SrWO₃ (No. 74)
functional: PET-OMat-S (machine-learned potential)
V/N: 13.7 Å³/atom

Sr₂IrPdO₆ (No. 2), neutral lithium interstitial, 30 atoms per supercell
functional: r2SCAN+D3(BJ)
average DOS within approximately ±0.4 eV of the Fermi level: 0.224 states/eV per atom
spin polarisation in the vicinity of the Fermi level: -79.61 %
net spin magnetic moment per cell: 7.999 μ_B
largest atomic spin magnetic moment: 1.169 μ_B

ScAs, (001) slab, roughly 14 Å in thickness, outermost Sc sites occupied by Y
functional: HSE06
average DOS within approximately ±0.2 eV of the Fermi level: 0.071 states/eV per atom

Ca2AgIn5 (I4/mmm), neutral H interstitial, 32-atom cell, from the pure elements
functional: HSE06
remark: doubtful: it includes the strain energy of another functional's geometry
defect formation energy: 0.23 eV

L10 VIr (No. 123), lithium at the vanadium position, sublattice concentration 1/16
functional: PBEsol
unit-cell parameter a: 2.728 Å
unit-cell parameter c: 3.599 Å
mean dopant–neighbour distance over the 12 closest atoms: 2.676 Å
change in average atomic volume: -0.407 %

NiAgCu₂ (No. 166)
functional: LDA
average DOS within approximately ±0.2 eV of the Fermi level: 0.544 states/eV per atom
mean Fermi speed: 5.378 10⁵ m/s

Fr₂BiF₆ (No. 164)
functional: PBEsol
GH: 8.87 GPa
isotropic Young's modulus in the Voigt–Reuss–Hill (VRH) scheme: 23.25 GPa
C11: 34.77 GPa
C12: 16.50 GPa
C13: 14.72 GPa
C33: 25.23 GPa

Zn₂Cd₂S₃Se (No. 25)
functional: PET-OMat-S (machine-learned potential)
V/N: 23.9 Å³/atom

Ti₂WCo₃AlGe₂ (No. 6)
functional: optB88-vdW
net magnetic moment μ: 0.05 Bohr magnetons per atom

Y₂IrNi (No. 11), (0 1 0) face, 8.1 Å thick
functional: TM
remark: doubtful: it includes the strain energy of another functional's geometry
surface energy σ: 1.72 J m⁻²

Ca₅Mg₄Y (No. 123), (1 0 1) face, 3.8 Å thick
functional: PBEsol
vacuum work function: 3.07 eV

NaLi₃B₄C₄ (No. 187)
functional: HSE06
C33: 214.0 GPa
C44: 35.10 GPa
highest Γ-point phonon frequency of the simulation cell: 1189 1/cm
enthalpy of mixing ΔH_mix from the P6̄m2 end members NaBC and LiBC: 32.47 meV per atom
Voigt-Reuss-Hill Poisson ratio ν_VRH: 0.206

TiAgZnIn (No. 99), (1 1 0) face, 4.2 Å thick
functional: HSEsol
remark: doubtful: it includes the strain energy of another functional's geometry
surface energy σ: 1.31 J m⁻²

K₂MgGeS₄ (No. 5)
functional: HSE06
theoretical width of the largest electronic gap close to EF: 4.172 eV
theoretical E_gap (HOMO-LUMO): 4.172 eV

Cu₂ZnSnS₄ (No. 82), nickel at the zinc position, sublattice concentration 1/4
functional: HSE06
theoretical width of the largest electronic gap close to EF: 0.722 eV
theoretical E_gap (HOMO-LUMO): 0.000 eV
net spin magnetic moment per cell: 2 μ_B
largest atomic spin magnetic moment: 1.297 μ_B

AgGaAl₅ (No. 123), neutral aluminum self-interstitial, 28 atoms per supercell
functional: r2SCAN
average DOS within approximately ±0.4 eV of the Fermi level: 0.339 states/eV per atom

HfNb2VO8 (Cmmm)
functional: r2SCAN+rVV10
average DOS within approximately ±0.4 eV of the Fermi level: 0.180 states/eV per atom
spin polarisation in the vicinity of the Fermi level: 88.83 %
largest atomic spin magnetic moment: 1.667 μ_B

Hf₂ZrTi₂S₁₀ (No. 156), bromine at the sulfur position (site 8 of 10), sublattice concentration 1/30
functional: rVV10
energy of substitution: 0.27 eV

SrMgAu2Zn2 (P-3m1), (11-20) surface, 9.0 Å film
functional: PET-OMAD-S (machine-learned potential)
surface energy σ: 0.90 J m⁻²

CuZnAs (No. 216), (1 1 0) face, 8.1 Å thick
functional: r2SCAN
surface energy σ: 0.79 J m⁻²

TaAl6, (101) film, about 8 Å thick ({771} on the underlying cubic axes), with Cu for the outermost Al
functional: HSEsol
average DOS within approximately ±0.2 eV of the Fermi level: 0.428 states/eV per atom

Ni₂InO₄ (No. 141), magnesium at the nickel position, sublattice concentration 1/8
functional: HSE06
remark: doubtful: the cell isn't fully relaxed
average DOS within approximately ±0.4 eV of the Fermi level: 0.020 states/eV per atom
net spin magnetic moment per cell: 10 μ_B
largest atomic spin magnetic moment: 1.728 μ_B

Ta4W4Mo3 (C2/m), (110) surface, 8.9 Å film
functional: r2SCAN+rVV10
average DOS within approximately ±0.2 eV of the Fermi level: 0.726 states/eV per atom

Y₂TaPt₉ (No. 123), neutral tantalum on the platinum site (site 4 of 4), 24 atoms per supercell
functional: HSE06
average DOS within approximately ±0.4 eV of the Fermi level: 0.300 states/eV per atom